First-principles data

We ran HSE06-D3(BJ)//r²SCAN+rVV10 on Mo(CO)6 adsorbed on 4H-SiC(0001), with one OH on each top Si atom (0.98 nm² cell) (remark: not checked against measurements; on the hexagonally stacked one of this polytype's two terraces) and found that its molecular adsorption energy (negative if bound) is -0.45 eV. When bis(ethylcyclopentadienyl)ruthenium adsorbed on a full inhibitor layer of acetic acid (bound by AcOH + OH* → C2H3O2* + H2O; 3.4 per nm²), less one molecule per cell, on amorphous SiO$_{2}$ with 4.1 OH per 100 Å² of surface (A = 1.45 nm² per cell) is calculated with optB88-vdW//r²SCAN+rVV10 (remark: not checked against measurements; one patch of a glass that a learned potential made; the slab has a lower form), the molecular adsorption energy (negative if bound) is -1.03 eV. When (cyclopentadienyl)trimethoxohafnium adsorbed on a full inhibitor layer of acetic acid (bound by AcOH → C2H3O2* + ½ H2; 7.6 per nm²) on clean (0001) surface of ruthenium (A = 1.57 nm² per cell) is calculated with r²SCAN+rVV10 (remark: not checked against measurements), the molecular adsorption energy (negative if bound) is -0.55 eV. We ran rev-vdW-DF2//r²SCAN+rVV10 on tricarbonyl(trimethylenemethane)ruthenium adsorbed on a full inhibitor layer of trichloro(propyl)silane (bound by Si(nPr)Cl3 → SiC3H7Cl2* + Cl*; 1.7 per nm²), less one molecule per cell, on bare TiN(100) (1.78 nm² cell) (remark: not checked against measurements; its electronic state is in doubt) and found that its molecular adsorption energy (negative if bound) is -0.99 eV. When tetrakis(dimethylamido)hafnium adsorbed on a full inhibitor layer of hexafluoroacetylacetone (enol) (bound by Hhfac → C5HO2F6* + ½ H2; 2.7 per nm²) on clean (111) surface of copper (A = 1.48 nm² per cell) is calculated with r²SCAN+rVV10 (remark: not checked against measurements), the molecular adsorption energy (negative if bound) is -0.64 eV. When tricarbonyl(trimethylenemethane)ruthenium adsorbed on a full inhibitor layer of benzoic acid (bound by PhCOOH + NH2* → C7H5O2* + NH3; 4.3 per nm²), less one molecule per cell, on amorphous Si$_{3}$N$_{4}$ film surface with NH$_{2}$ and NH site densities of 4.3 and 4.3 nm⁻², respectively (A = 1.16 nm² per cell) is calculated with optB88-vdW//r²SCAN+rVV10 (remark: not checked against measurements; one patch of a glass that a learned potential made; the slab has a lower form), the molecular adsorption energy (negative if bound) is -0.75 eV. When isopropoxodimethylaluminium adsorbed on a full inhibitor layer of bis(dimethylamino)dimethylsilane (bound by SiMe2(NMe2)2 + H* → SiC4H12N* + C2H7N; 1.8 per nm²) on amorphous Al$_{2}$O$_{3}$ with 7.2 OH per 100 Å² of surface (A = 1.11 nm² per cell) is calculated with rev-vdW-DF2//r²SCAN+rVV10 (remark: not checked against measurements; one patch of a glass that a learned potential made; the slab has a lower form), the molecular adsorption energy (negative if bound) is -1.68 eV. When MoO2Cl2 adsorbed on a full inhibitor layer of butylphosphonic acid (bound by BuPO3H2 + OH* → PC4H10O3* + H2O; 3.4 per nm²) on Mo native oxide, modeled as a-MoO$_{3}$ with 4.1 OH/nm² (A = 1.46 nm² per cell) is calculated with rev-vdW-DF2//r²SCAN+rVV10 (remark: not checked against measurements; one patch of a glass that a learned potential made), the molecular adsorption energy (negative if bound) is -0.54 eV.